DFT results

r²SCAN + transition-state theory gives molecular H$_{2}$ trapped interstitially in an amorphous In/Ga/Zn oxide, In:Ga:Zn = 10:1:1 (mean over sites next to voids) (remark: a learned potential made the glass; not checked against measurements) a common logarithm of the H$_{2}$ → M–H + hydroxyl hop rate per second over the lowest barrier, q = 0, 100 °C of 7.7, a common logarithm of the H$_{2}$ → M–H + hydroxyl hop rate per second over the lowest barrier, q = 0, 250 °C of 8.9 and a common logarithm of the H$_{2}$ → M–H + hydroxyl hop rate per second over the lowest barrier, q = 0, 400 °C of 9.6.
HSE06 + transition-state theory with r²SCAN prefactors gives V_O filled by two H in low-density amorphous InGaZnO$_{4}$ (mass density 5.53 g/cm³) (site mean) (remark: a learned potential made the glass; not checked against measurements) a lg of the lowest-barrier 2 metal–H → H$_{2}$ rate in s⁻¹, 0 charge state, 100 °C of -5.5, a lg of the lowest-barrier 2 metal–H → H$_{2}$ rate in s⁻¹, 0 charge state, 250 °C of -0.1 and a lg of the lowest-barrier 2 metal–H → H$_{2}$ rate in s⁻¹, 0 charge state, 400 °C of 2.9.
DD-PBE0 + transition-state theory with r²SCAN prefactors predicts that a molecule of H$_{2}$ occupying an interstice in an amorphous oxide of Ga and Zn in the atomic ratio 2:1 (mean over sites next to voids) (remark: a learned potential made the glass; not checked against measurements) has a common logarithm of the H$_{2}$ → M–H + hydroxyl hop rate per second over the lowest barrier, q = 0, 100 °C of 1.5, a common logarithm of the H$_{2}$ → M–H + hydroxyl hop rate per second over the lowest barrier, q = 0, 250 °C of 4.4 and a common logarithm of the H$_{2}$ → M–H + hydroxyl hop rate per second over the lowest barrier, q = 0, 400 °C of 6.0.
DD-PBE0 + transition-state theory with r²SCAN prefactors gives a molecule of H$_{2}$ occupying an interstice in an amorphous oxide of In and Zn in the atomic ratio 1:5 (mean over sites next to voids) (remark: a learned potential made the glass; not checked against measurements) a log10 rate of the lowest-barrier H$_{2}$ diffusion hop, in s⁻¹, charge state 0, T = 100 °C of 2.6, a log10 rate of the lowest-barrier H$_{2}$ diffusion hop, in s⁻¹, charge state 0, T = 250 °C of 5.4 and a log10 rate of the lowest-barrier H$_{2}$ diffusion hop, in s⁻¹, charge state 0, T = 400 °C of 6.9.